DFT results

Rh3CaGe2 in P6/mmm, no. 191, uniaxial [0001] strain of -3%; LDA (remark: doubtful: the k-mesh, or the interpolation on it, may be too coarse); density of states within about 0.2 eV of the Fermi level: 0.320 states/eV per atom